Calculated properties

Within r²SCAN+rVV10, rhombohedral diantimony triselenide (remark: doubtful: it includes the strain energy of another functional's geometry) is found to have a formation energy per atom of -0.27 eV atom⁻¹. Measurements on Sb2Se3 (Pnma) find a formation enthalpy of -30.5 kcal/mol (298 K, high-temperature calorimetry).
Within DFT (PBEsol), FeNiB2 (Pmc21) is found to have a maximum first-shell bond length around nickel of 2.150 Å.
Within HSEsol, Bi2LuAlO6 (P4/mmm) is found to have a calculated E_gap of 0.47 eV.
Within r2SCAN meta-GGA, ordered Hf0.5Zr0.5O2 (Pc) (-1% isotropic strain within the (001) plane) is found to have a maximum first-shell bond length around oxygen of 2.256 Å and an ε_⊥ (normal to the (001) plane) of 0.638 %.
A sheet of NiTe (+1.2% biaxial strain in its plane) was studied in DFT-LDA, where its electron work function equals 4.54 eV.
Within DFT (PBE), GeSi7C8 (R3m) is found to have a directionally averaged hole effective mass (harmonic mean) of 0.602 m0.
Within DFT (PBE), Li6SiMoO8 (Pm) (+3% isotropic strain within the (001) plane) (remark: doubtful) is found to have an average electron effective mass of 6.15 m0.
Within rev-vdW-DF2, GeBi3SbTe7 (P3m1) (under 2 GPa pressure) is found to have a unit cell dimension a of 4.308 Å, a lattice parameter c of 23.41 Å, a ρ_calc of 7.570 g/cc, an avg. NN distance r_NN of 3.037 Å, a shortest Sb–X distance (X in the first shell) of 3.003 Å and a maximum first-shell bond length around antimony of 3.166 Å.